Calculated properties

According to PBEsol on r2SCAN geometries, an In_Al center in RhAl (Pm-3m) (chemical potentials bounded by the elemental phases or spontaneous vacancy formation, competing compounds not considered) (remark: not checked against measurements) has a solution energy (Rh-rich, In from bulk In) of -0.28 eV and a solution energy (Al-rich, In from bulk In) of 1.65 eV.
According to r2SCAN ΔSCF, an O atom (of a hydroxyl; neighbours Zn at 2.00 Å (which has 4 O), In at 2.16 Å (6 O), In at 2.29 Å (5 O); H at 1.010 Å; 1.01 Å from the defect) at interstitial H (charge -1; as a hydroxyl; nearest metals Zn at 2.5 Å, Zn at 2.6 Å, Zn at 2.6 Å, Ga at 2.7 Å and In at 2.7 Å) in amorphous phase of In-Ga-Zn-O with 2:1:3 cation stoichiometry (remark: a learned potential made the glass; it may ionize in a larger cell; metals trap two of the electrons, and in HSE06 such forms are almost never as stable as charge +1; without the cell's charged background, about 0.2 eV higher per unit of positive charge) has a core-level O 1s binding-energy shift (relative to its element's mean in the defect-free film) of 0.35 eV.
At the RPBE level, O diffusion along the Σ5 (210)[001] symmetric tilt grain boundary in fcc Ag (remark: the same calculation in r2SCAN missed its lab check) shows an activation energy including any defect formation (along [001]) of 0.17 eV, an activation energy including any defect formation (along [1-20]) of 0.21 eV, an activation energy in the easiest direction minus the bulk's of -0.19 eV and an activation energy in the easiest direction minus the bulk's, plus the segregation energy of -0.66 eV.
According to HISS, N on O's site in anatase TiO2 (I41/amd) (net spin 1 μB at charge +4 and 2 μB at charge +3, in a metastable form at charge +4) (remark: it has rearranged away from the named sites; one charge is never the lowest (negative U); one vibration describes it poorly; such values missed their lab check) has a Huang Rhys factor (charge +4, from the geometry of charge +3) of 29, an effective phonon energy (charge +4, along the +4/+3 configuration coordinate) of 93 meV and an effective phonon energy (charge +3, along the +4/+3 configuration coordinate) of 38 meV.
At the r2SCAN + Kubo-Greenwood on PBEsol geometries level, structurally amorphous Ti72Al18O10 (melt-and-quench structure, atoms held fixed) (remark: this method missed its lab check on glasses; a learned potential made the glass) shows a residual resistivity of 210 μΩ cm.
At the harmonic transition-state theory on r2SCAN+rVV10//rev-vdW-DF2 level, the reaction Ni(iPr-amd)2* → Ni(CH3CH(CH3)NC(CH2)NCH(CH3)CH3)(iPr-amd)* + H* on Ni/Si-terminated NiSi(111) precovered with 3.9 Cl per nm² (1.54 nm² cell, iPr-amd: N,N'-diisopropylacetamidinate) (remark: the same calculation in rev-vdW-DF2 missed its lab check on clean surfaces' barriers; the saddle has no imaginary mode on a rigid slab; the surface itself rearranges; the layer rearranges into a higher form than its reference, and a lower one may exist; the search may have missed a lower arrangement of the layer; may be too fast, as any rise to the separated fragments isn't counted) shows a log10 of the reaction probability per collision from the gas (300 °C, if the layer doesn't block it) of -1.4.
At the HSE06-D3(BJ)//r2SCAN+rVV10 level, the etch step (*Si)SiBr3 + Br(g) → *Si• + SiBr4(g) (Br• breaking the last Si-Si back bond; once the site has reacted with 2 HBr) on Si(100) 2×1 with both atoms of every dimer bearing one H (lateral cell area of 1.18 nm²) (remark: this method missed its lab check on barriers; a barrierless path may exist; its electronic state is in doubt; semilocal DFT tends to lower or remove radicals' barriers; the path was followed in a higher electronic state) shows an activation barrier (from the adsorbed state) of 0.87 eV and a reverse barrier (from the adsorbed products) of 2.32 eV.
According to optB88-vdW//rev-vdW-DF2, the reaction MoO2Br2(g) + 5 Si2Cl6(g) + 2 H2(g) → MoSi2(s) + 1/2 SiBr4(g) + 15/2 SiCl4(g) + 2 H2O(g) (remark: this method missed its lab check, putting depositions too far uphill) has an electronic reaction energy of -1.82 eV, a reaction free energy with each gas at 1 bar (200 °C) of -2.50 eV, a reaction free energy with each gas at 1 bar (300 °C) of -2.68 eV and a reaction free energy with each gas at 1 bar (400 °C) of -2.84 eV.
According to hybrid DFT (HSE06), Ge on Si's site near the interface of SiO2 on Si0.5Ge0.5(001) strained to Si (1.2 Å into the amorphous SiO2 from interface 1, at a site bonded to 4 O) (remark: one site in one model; shallow levels aren't counted) has a stable charge across the gap of Si0.5Ge0.5 of 0.00 e.
According to binary-encounter-Bethe (BEB) theory on Hartree-Fock orbitals with an ωB97M-V threshold, gaseous P(OH)3 (name: trihydroxyphosphine) (remark: this method missed its lab check) has a peak total electron-impact ionization cross section of 7.89 Å².
According to DFT (r2SCAN), an O atom (bonded to 2 In and 1 Ga; 2.54 Å from the defect) at an O vacancy (charge +2; the missing O was bonded to 1 In and 2 Ga; nearest metals In at 2.4 Å, Ga at 2.4 Å, Zn at 2.7 Å, Zn at 2.8 Å and Zn at 3.0 Å) in amorphous phase of In-Ga-Zn-O with 1:2:1 cation stoichiometry (remark: such values missed their lab check; a learned potential made the glass) has a quadrupole coupling C_Q of ¹⁷O of 6.00 MHz and a field-gradient asymmetry η of 0.17.
At the DD-PBE0 level, H interstitial in amorphous In-Ga-Sn-O (In:Ga:Sn = 4:1:1) (site-averaged, Fermi level at the conduction band minimum (n-type limit), ½H2 reference) (remark: a learned potential made the glass; not checked against measurements) shows a formation energy (charge +1) of -0.92 eV and a formation energy (charge -1, counting only the hydride at -1) of 1.21 eV.
At the PBEsol (partly with r2SCAN force constants) + T-matrix and Boltzmann transport level, Ta on Ga's site in zinc-blende GaAs (F-43m) (charge +2, no free-carrier scattering, 1e20 defects/cm³) (remark: the same calculation in r2SCAN missed its lab check on dopants that give free carriers; the defect's scattering is probably a little low; from a small supercell, whose images affect the defect strongly) shows a reduction of the lattice thermal conductivity at 300 K of 52 % and an added thermal resistivity at 300 K of 31 m K/kW.
At the DFT (PBEsol) level, polar orthorhombic (Pca21) ZrO2 with In on 6.25% of the cation sites and compensating vacancies on 1.56% of the O sites (clamped to the polar phase's (111) plane at 0% biaxial strain, in its own lowest orientation, one quasi-random Zr30In2O63 cell) (remark: not checked against measurements) shows an energy relative to the polar Pca21 film of 0.0 meV per formula unit.
According to PBEsol on rescaled r2SCAN geometries, one carbon atom introduced into the amorphous Ta4N structure (one cell, maximum saddle on the easiest long-range path, surrounding Ta at 2.00, 2.04, 2.08, 2.11 Å, zero-point energy excluded) (remark: not checked against measurements; for H in metallic glasses such barriers are mostly above the measured ones; a learned potential made the glass) has an activation energy of permeation (per atom, from diamond) of 1.11 eV and an activation energy of diffusion of 2.73 eV.
At the HSE06 on r2SCAN geometries level, an O atom (bonded to 3 In; 2.96 Å from the defect) at an O vacancy (charge 0; the missing O was bonded to 3 In; nearest metals In at 1.6 Å, In at 1.9 Å, In at 2.1 Å, In at 3.6 Å and In at 3.6 Å) in amorphous In-Zn mixed oxide with a molar In-to-Zn ratio of 5:1 (remark: such values missed their lab check; a learned potential made the glass) shows a quadrupole coupling C_Q of ¹⁷O of 5.88 MHz.
At the DFT (PBEsol) level, the Co_Ni substitution at the CSL Σ9 (221)[1-10] symmetric tilt boundary in NiAl (CsCl structure) (A = 0.74 nm² per solute) (remark: not checked against measurements; the cut leaves faces that lie above the crystal's plain ones) shows a Rice-Wang change in the work of separation per solute atom (negative if embrittling) (solute left where the cleavage finds it) of 0.44 eV.
According to r2SCAN+rVV10, the etch step (*CH2)2(*O)SiF + HF(g) + NH3(g) → (*CH2)(*O)SiF2 + *CH3 + NH3(g) (HF breaking the Si-C back bond, with NH3 as the proton's relay; CH2 in place of two of the site's O neighbours) on α-cristobalite SiO2(101) with 4.9 single silanols per nm² (1.63 nm² cell) (remark: this method missed its lab check on barriers; a higher saddle may lie on the way; the saddle covers only a later part of the step) has an activation barrier (from the adsorbed state) of 1.90 eV and a transition-state energy (relative to the separated reactants) of 0.28 eV.
According to RPBE//rev-vdW-DF2, CH3CH(CH3)OH(a) → CH3CH(CH3)O(a) + H(a) on the Mo(110) surface with a preadsorbed oxygen density of 10.7 atoms/nm² (simulation cell of 1.12 nm² in the surface plane) (remark: the layer has a lower arrangement that the search missed; any barrier to entering the layer is left out) has an energy of the transition state relative to the gas-phase reactant of 0.53 eV.
At the PBEsol on HSE06 geometries level, the Hf_Al–V_Al center in α-Al2O3 (charge +2, spin 2, about C1 symmetry, nucleus: O with 4 Al at 1.89 to 2.04 Å, 5.11 Å from the atom with the most spin) (remark: the ground state is unsure) shows an isotropic ¹⁷O hyperfine coupling a of -6.04 MHz, an axial ¹⁷O hyperfine coupling b (A∥ = a + 2b) of -9.65 MHz, a quadrupole coupling eQVzz/h of ¹⁷O of -2.06 MHz and a net spin on the atom (in its Voronoi cell) of 0.238 electrons.
At the DFT (r2SCAN) level, the As_Si–Ga_Si center in 4H-SiC (lowest-energy configuration for each charge state) (remark: not checked against measurements) shows a relaxation volume (charge 0) of 6.2 Å³, a slope of the formation energy with tensile biaxial strain in the (001) plane (charge 0) of -160 meV/%, a slope of the formation energy with tensile strain under uniaxial stress along [100] (charge 0, minimum over orientations) of -66 meV/% and a slope of the formation energy with tensile strain under uniaxial stress along [100] (charge 0, maximum over orientations) of -63 meV/%.
According to B3LYP-D4/C-PCM with 12 explicit outer waters, [Sn(C3H2O4)2(H2O)2](aq) (octahedral, singlet, ligand bound by 4 carboxyl O; ligand, in any protonation state: malonate) has a mean bond length from Sn to the ligand's carboxyl O of 2.064 Å, a mean bond length from Sn to water of 2.090 Å, a number of hydrogen bonds donated to the outer waters of 4 and a number of hydrogen bonds accepted from the outer waters of 5.
At the r2SCAN-D4/SMD//B3LYP-D4 with no outer waters and a literature proton hydration energy level, the addition of H2O to [Mn(C6H5O7)(H2O)4]⁻ with loss of H⁺ to form [Mn(C6H5O7)(OH)(H2O)4]²⁻ in aqueous media (ligand, in any protonation state: citrate) (remark: the same calculation in ωB97M-V/SMD missed its lab check; the method's mean absolute error on like measurements is 4.0 log units) shows a pKa at 25 °C of 15.5.
According to r2SCAN+rVV10, the removal of one surface atom as NH3(g) on rearranged form of amorphous Si3N4 with F and NH, after adsorbing 6.9 HF per nm² (1.16 nm² cell) (remark: not checked against measurements; a rebuilt layer, which a real surface needn't reach; an upper bound; one patch of a glass that a learned potential made) has a removal energy (at the easiest site found, with any ligands taken from the surface) of 0.49 eV.
At the r2SCAN + T-matrix level, a Li_Ga center in wurtzite GaN (P63mc) (charge q = 0, 2S = 2) (remark: not checked against measurements; leaves out scattering by the defect's spin or reorientation; the change in the bonds probably reaches beyond the atoms calculated; sensitive to a small gap between the defect's levels) shows a lowest resonant phonon-scattering frequency (sharp or broad, from the scattering phase shifts) of 3.8 THz.
At the rev-vdW-DF2 level, the reaction CH3OH* → CH3* + OH* on Ru(0001) precovered with 1.9 chd per nm² (1.59 nm² cell, chd: 1,3-cyclohexadiene) (remark: this method missed its lab check on clean surfaces' barriers; a structure isn't fully relaxed; the clean surface's cell may differ in width) shows an energy of the transition state less that on the clean surface, both relative to the gas of -0.05 eV.
At the level of a collision-limit estimate on PBE0-D3(BJ), the gas-phase reaction TaF5(PH3) → TaF5 + PH3 (remark: not checked against measurements) shows a log10 of an upper bound on the high-pressure rate constant in s⁻¹ (200 °C) of 10.7, a log10 of an upper bound on the high-pressure rate constant in s⁻¹ (300 °C) of 11.7 and a log10 of an upper bound on the high-pressure rate constant in s⁻¹ (400 °C) of 12.4.
According to DFT (r2SCAN), an O atom (bonded to 3 In and 1 Zn; 3.29 Å from the defect) at an O vacancy holding one H (charge +1; as H on metal; the missing O was bonded to 4 In; nearest metals In at 1.9 Å, In at 2.4 Å, In at 2.4 Å, In at 2.8 Å and Zn at 3.5 Å) in amorphous In-Zn mixed oxide with a molar In-to-Zn ratio of 2:1 (remark: not checked against measurements; a learned potential made the glass; without the cell's charged background, about 0.2 eV higher per unit of positive charge; with the core hole its sign may differ) has an initial-state O 1s binding-energy shift (relative to its element's mean in the defect-free film) of -0.29 eV and an initial-state O 1s binding-energy shift (relative to the same atom without the defect) of -0.06 eV.
At the G0W0@ωB97X-D3(BJ)//ωB97X-D3(BJ) level, gaseous Ir(CO)(CNMe) (name: carbonyl(methyl isocyanide)iridium) (remark: not checked against measurements) shows a binding energy of occupied level 1 (counted from the highest, with levels of like energy grouped) of 7.1 eV, a binding energy of occupied level 2 (counted from the highest, with levels of like energy grouped) of 7.6 eV, a binding energy of occupied level 3 (counted from the highest, with levels of like energy grouped) of 7.9 eV, a binding energy of occupied level 4 (counted from the highest, with levels of like energy grouped) of 8.0 eV, a binding energy of occupied level 5 (counted from the highest, with levels of like energy grouped) of 8.2 eV and a binding energy of occupied level 6 (counted from the highest, with levels of like energy grouped) of 8.7 eV.
At the LAK with a full core hole on r2SCAN geometries level, an O atom (neighbours Ga at 1.82 Å (which has 4 O), Ga at 1.84 Å (4 O); 3.78 Å from the defect) at an O vacancy (charge 0; the missing O was bonded to 2 In and 1 Ga; nearest metals In at 1.6 Å, Ga at 1.8 Å, In at 2.7 Å, Ga at 3.0 Å and Ga at 3.3 Å) in amorphous In-Ga mixed oxide with a molar In-to-Ga ratio of 1:2 (convolved with a 1 eV broadening function, energies calibrated on the observed peak of ZnO) (remark: such values missed their lab check; a learned potential made the glass) shows an onset of the O K-edge absorption (where the cross-section reaches 0.25 Mb) of 531.85 eV, a centroid of the O K-edge absorption (over 528 to 548 eV) of 538.19 eV, a peak energy of the O K-edge absorption (1st of 2 peaks) of 533.5 eV and a peak energy of the O K-edge absorption (2nd of 2 peaks) of 535.6 eV.
At the r2SCAN on HSE06 geometries level, the Sc_Hf–Ta_Hf center in monoclinic HfO2 (P21/c) (charge +1, spin 1/2, about C1 symmetry, nucleus: Hf with 7 O at 2.04 to 2.24 Å, 2.24 Å from the atom with the most spin) shows a net spin on the atom (in its Voronoi cell) of -0.012 electrons.
According to TASK, interstitial hydrogen near the interface of amorphous SiO2 on (-201) β-Ga2O3 (5.9 Å inside a-SiO2 from interface 2, coordinated by 1 O (q = +1) or 1 Si (q = -1)) (remark: one site in one model; shallow levels aren't counted; includes a wider rearrangement of the stack; its depth differs with its charge) has a stable charge with the Fermi level at the VBM of β-Ga2O3 of 1 e and a stable charge with the Fermi level at the CBM of β-Ga2O3 of -1 e.